First-principles data

Compound  Theory  Remark  Result
melt-quenched amorphous Ge35Sb9Se31Te25  r2SCAN+rVV10  a learned potential made the glass  density 5.176 g/cm³; Young's modulus 25.7 GPa; mean coordination 2.82; mean bond length 2.603 Å; formation energy -0.0660 eV/atom
a-Mo55B40Ir5  r2SCAN meta-GGA  a learned potential made the glass  density 9.305 g/cm³; mean coordination 11.3; mean bond length 2.564 Å; formation energy -0.108 eV/atom
melt-quenched amorphous 69.5ZrO2–23.5TiO2–7Ta2O5 (mol%)  r2SCAN+rVV10  a learned potential made the glass  density 5.596 g/cm³; Young's modulus 132 GPa; mean coordination of the cations 6.29; mean bond length 2.077 Å; formation energy -3.50 eV/atom
a-Mo73B27  r2SCAN meta-GGA  a learned potential made the glass  density 9.089 g/cm³; mean coordination 12.0; mean bond length 2.687 Å; formation energy 0.0296 eV/atom
a-Fe60Co28Zr12  r2SCAN meta-GGA  a learned potential made the glass  density 7.810 g/cm³; mean coordination 12.6; mean bond length 2.650 Å; formation energy 0.0194 eV/atom
melt-quenched amorphous 53.4TiO2–41.9PbO–4.7Nb2O5 (mol%)  r2SCAN+rVV10  a learned potential made the glass  density 6.080 g/cm³; Young's modulus 59.7 GPa; mean coordination of the cations 5.61; mean bond length 2.193 Å; formation energy -2.66 eV/atom
melt-quenched amorphous As34Te50Se16  r2SCAN+rVV10  a learned potential made the glass  density 5.214 g/cm³; Young's modulus 17.6 GPa; mean coordination 2.41; mean bond length 2.621 Å; formation energy 0.0845 eV/atom
amorphous Sn10Te75Se15  r2SCAN+rVV10  a learned potential made the glass  density 5.661 g/cm³; Young's modulus 19.7 GPa; mean coordination 2.43; mean bond length 2.809 Å; formation energy 0.0286 eV/atom
amorphous Zr53Si25Nb14B8  r2SCAN meta-GGA  a learned potential made the glass  density 6.093 g/cm³; mean coordination 11.6; mean bond length 2.988 Å; formation energy -0.397 eV/atom
amorphous Ti71Bi29 oxide  r2SCAN+rVV10  a learned potential made the glass  density 5.648 g/cm³; Young's modulus 93.9 GPa; mean coordination of the cations 5.78; mean bond length 2.067 Å; formation energy -2.82 eV/atom
melt-quenched amorphous 50ZnO–30SiO2–20WO3 (mol%)  r2SCAN+rVV10  a learned potential made the glass  density 4.726 g/cm³; Young's modulus 59.1 GPa; mean coordination of the cations 4.32; mean bond length 1.846 Å; formation energy -2.23 eV/atom
amorphous Si69La24Ca7 oxynitride with 22% N  r2SCAN+rVV10  a learned potential made the glass  density 3.777 g/cm³; Young's modulus 95.5 GPa; mean coordination of the cations 4.93; mean bond length 2.038 Å; formation energy -2.77 eV/atom